DFT results

cubic ruthenium monosilicide (RuSi) (Pm-3m, cubic), vacancy-mediated Hf diffusion, on the Si sublattice, in a pair with one Si vacancy; PBEsol on r2SCAN geometries (remark: the same calculation in r2SCAN missed its lab check); activation energy of diffusion at a fixed vacancy concentration 3.70 eV
cubic Al1 Pt1 (P2_13, cubic), unsupported 0.73-nm-thick nanosheet with (100) faces, made, 6-atomic-layer slab, both surfaces Al/Pt-terminated and cut 0.92 Å above the next Al/Pt layer, ordered Cl adlayer on the top surface at 4.2 atoms/nm²; r²SCAN (remark: not checked against measurements); chlorine adsorption energy ΔE_ads per adatom (referenced to ½ Cl2, negative if favorable, without zero-point correction) -2.18 eV
gaseous SbCl3(py), name: trichloro(pyridine)antimony; ωB97M-V//ωB97X-D3(BJ); Cl 3p contribution to the hole orbital after ionisation without geometry relaxation 39 %; Sb 5s contribution to the hole orbital after ionisation without geometry relaxation 19 %; Sb 5p contribution to the hole orbital after ionisation without geometry relaxation 18 %; N 2p contribution to the hole orbital after ionisation without geometry relaxation 14 %; √⟨r²⟩ of the orbital emptied upon vertical ionization 2.4 Å
3C-silicon carbide (F-43m, cubic), C_Si-Al_Si, 3C polytype, charge -1, Cs symmetry, local vibrational mode: the 3rd highest of 4, in a phonon gap; RPBE at r2SCAN's lattice (remark: its lab check passed, but had no case like this); ν_harm 693 cm-1
wurtzite BeO (P63mc), interstitial As, charge +3, no free-carrier scattering, 1e20 defects/cm³, averaged over directions; HSE06 (partly with r2SCAN force constants) + T-matrix and Boltzmann transport (remark: the same calculation in r2SCAN missed its lab check on dopants that give free carriers; the defect's scattering is probably a little low); k_L (T = 200 K) 124 W/m·K; k_L (T = 400 K) 85.9 W/m·K; k_L (T = 600 K) 69.7 W/m·K
O-site N near the a-HfO2/a-InGaZn4O7 interface, 1.9 Å into the amorphous InGaZn4O7 from interface 2, at a site bonded to 1 Ga + 1 In + 2 Zn, Fermi level at the VBM of amorphous InGaZn4O7, against N2 molecules and O2 molecules; r²SCAN (remark: one site in one model; a nearby site is lower; a lower state of another sort isn't counted; includes a wider rearrangement of the stack; not converged with the cell's size; not checked against measurements); formation energy (q = +5) -0.41 eV; formation energy (q = +4) 0.73 eV
antiferrodistortive STO, vanadium atom occupying a Ti lattice site, charge 0, spin 1/2, about C1 symmetry, nucleus: O with 2 Ti at 1.90 to 2.00 Å and 2 Sr at 2.69 to 2.72 Å, 4.29 Å from the atom with the most spin, mean of 2 alike; r2SCAN on HSE06 geometries (remark: some of the distortion may be the host's own; in a test radical the isotropic part was over 25% off the all-electron value); isotropic hyperfine parameter a for ¹⁷O -0.35 MHz; ¹⁷O dipolar hyperfine coupling T (A∥ = a_iso + 2T) -0.58 MHz
zinc-blende boron arsenide, Ni_B, overall spin moment 3 μB when the defect charge is 0, 2 μB when it is -1; HSE (remark: such energies were too low in their lab check); vertical emission energy for recombination of a conduction band electron with the defect in charge state 0 1.08 eV; vertical optical ionization energy, electron to the conduction band, initial charge state -1 1.41 eV; vertical emission energy for radiative capture of a hole by the defect in charge state -1 0.41 eV; vertical hole photoionization energy of the defect in charge state 0 0.74 eV